Simulation summary

| Formula | Case | Functional | Remark | Result |
|---|---|---|---|---|
| interstitial O in amorphous InGaZnO4 of low density (5.53 g/cm³) | mean over sites | HSE06 + transition-state theory with r²SCAN prefactors | a learned potential made the glass; not checked against measurements; it may sooner change its charge at most sites; a lower hop is often missed | decimal logarithm of the lowest-barrier hop rate per second for the O–O dimer bond shifting to another pair of O, charge 0, at 100 °C -7.5; decimal logarithm of the lowest-barrier hop rate per second for the O–O dimer bond shifting to another pair of O, charge 0, at 250 °C -1.6; decimal logarithm of the lowest-barrier hop rate per second for the O–O dimer bond shifting to another pair of O, charge 0, at 400 °C 1.7 |
| an O vacancy holding two H in amorphous Ga-Zn oxide (Ga:Zn = 1:1) | mean over sites | HSE06 (relaxed in HSE06) + transition-state theory with r²SCAN prefactors | a learned potential made the glass; not checked against measurements | log10 of the rate per second for two H on metal sites converting to one H on metal and a hydroxyl, lowest-barrier path, charge 0, at 100 °C -5.8; log10 of the rate per second for two H on metal sites converting to one H on metal and a hydroxyl, lowest-barrier path, charge 0, at 250 °C -0.5; log10 of the rate per second for two H on metal sites converting to one H on metal and a hydroxyl, lowest-barrier path, charge 0, at 400 °C 2.6 |
| hydrogen-occupied oxygen vacancy (one H) in a-In-W-Zn-O, metal atomic ratio In:W:Zn = 3:1:2 | mean across sites | r²SCAN + transition-state theory | a learned potential made the glass; not checked against measurements | log10(k/s⁻¹) for the lowest-barrier M–H → hydroxyl conversion at 100 °C, q = +1 0.5; log10(k/s⁻¹) for the lowest-barrier M–H → hydroxyl conversion at 250 °C, q = +1 4.0; log10(k/s⁻¹) for the lowest-barrier M–H → hydroxyl conversion at 400 °C, q = +1 6.1 |
| amorphous indium zinc oxide (In:Zn = 1:5 in atomic ratio) with interstitial oxygen | mean across sites | HSE06 (relaxed in HSE06) + transition-state theory with r²SCAN prefactors | a learned potential made the glass; not checked against measurements; it may sooner change its charge at most sites; a lower hop is often missed | decimal logarithm of the lowest-barrier hop rate per second for the O–O dimer bond shifting to another pair of O, charge 0, at 100 °C -5.3; decimal logarithm of the lowest-barrier hop rate per second for the O–O dimer bond shifting to another pair of O, charge 0, at 250 °C 0.0; decimal logarithm of the lowest-barrier hop rate per second for the O–O dimer bond shifting to another pair of O, charge 0, at 400 °C 2.9 |
| amorphous indium tungsten oxide (In:W = 5:1 in atomic ratio) with interstitial hydrogen | mean across sites | r²SCAN + transition-state theory | a learned potential made the glass; not checked against measurements; in r2SCAN it would probably ionise first at some sites | log10(k/s⁻¹) for the lowest-barrier M–H → hydroxyl conversion at 100 °C, q = -1 0.6; log10(k/s⁻¹) for the lowest-barrier M–H → hydroxyl conversion at 250 °C, q = -1 4.1; log10(k/s⁻¹) for the lowest-barrier M–H → hydroxyl conversion at 400 °C, q = -1 6.1 |
| a-In-Ga-Zn-O (In:Ga:Zn = 1:4:1) containing an H_i defect | mean across sites | HSE06 + transition-state theory with r²SCAN prefactors | a learned potential made the glass; not checked against measurements; in r2SCAN it would probably ionise first at some sites | common logarithm of the jump frequency in s⁻¹ for the lowest-barrier H migration step among metal cations, charge state -1, at 100 °C 0.9 |